Computed values

formula & system & theory & remark & result \\
\hline
parallel-oriented MoSe2 bilayer during a lateral shift of its top layer from AbA BcB to AbA CaC stacking & -4% in-plane biaxial strain, sites labeled bottom to top, uppercase for anions and lowercase for cations & DFT-LDA & not checked against measurements; the LDA lacks long-range dispersion & Eb 12.20 meV/Å^2 \\
WSe2 (4 layers, stacking order AbA BcB CaC AcA) & registry given bottom first, anions in caps & r²SCAN+rVV10 & not checked against measurements & layer-layer binding energy per vdW interface 22.04 meV/Å^2; ΔV (top vacuum − bottom vacuum) -96.8 mV; out-of-plane 2D polarization (positive upward) -0.857 pC/m \\
antiparallel SnS2 bilayer undergoing an interlayer translation from the AbC AcB to the AbC BaC registry & +2% in-plane biaxial strain, sites labeled bottom to top, uppercase for anions and lowercase for cations & optB86b-vdW & not checked against measurements; sensitive to the choice of valence shells & Eb 19.81 meV/Å^2; sliding energy barrier 21.91 meV per unit cell; interlayer sliding barrier per unit area 1.806 meV/Å^2; maximum shear stress along the interlayer sliding path 424 MPa \\
a 3-layer stack of MoSi2N4 in AbBcBbA BcCaCcB AbBcBbA stacking & sites lettered from the bottom, anions in capitals & r²SCAN+rVV10 & not checked against measurements & layer-layer binding energy per vdW interface 26.75 meV/Å^2; ΔV (top vacuum − bottom vacuum) 0.0 mV; out-of-plane 2D polarization (positive upward) 0.000 pC/m \\